Formula  Space group  Case  Functional  Remark  Result
MgZr8  Cmcm  (010) surface  PBEsol  -  surface energy 1.66 J/m²
ScAsTe  Pnma  -  r²SCAN  -  energy of formation -1.10 eV per atom
PdY(150)  Cmcm  -  r²SCAN  -  work function 3.14 eV
KBeAsO4  I-4  (112) surface  r²SCAN  -  surface energy 0.68 J/m²
CdBeTe2  Pna21  (320) surface  r2SCAN+rVV10  -  surface energy 0.41 J/m²
Ca₇CrO₈₈Ta₃₂  C2  -  r²SCAN  the magnetic order is undecided  net moment 0.03 μB per atom
Ti3GeC2  P63/mmc  (10-11) surface  r²SCAN  -  surface energy 2.23 J/m²
Co₇Ti₂  Fmmm  -  r²SCAN  -  bulk modulus 179 GPa
GaSnY₂(10-1)  P2₁/m  -  r2SCAN+rVV10  -  work function 2.81 eV
GeO₄Si  I-4  -  r²SCAN  -  energy of formation -2.35 eV per atom
O₉Ti₃Y₂  Pnma  -  a search for hops corrected in HSE06 (with a learned potential, which alone relaxed some or all structures)  -  migration barrier for interstitial Cu along the easiest path, by HSE06 3.793 eV
BiLaO₃  R3c  -  HSE06  -  theoretical band gap 4.48 eV
AgBr₄Sb  P2/c  -  r2SCAN+rVV10  -  energy of formation -0.58 eV per atom
Mo₃SrTe₃(12-30)  P6₃/m  -  r2SCAN+rVV10  -  work function 3.42 eV
Ca₃Cu₃Ga₈(013)  Immm  -  r²SCAN  -  surface energy 1.03 J/m²
Ni₁₆O₃₂SbTi₇  P-43m  -  PBEsol  -  net moment 0.00 μB per atom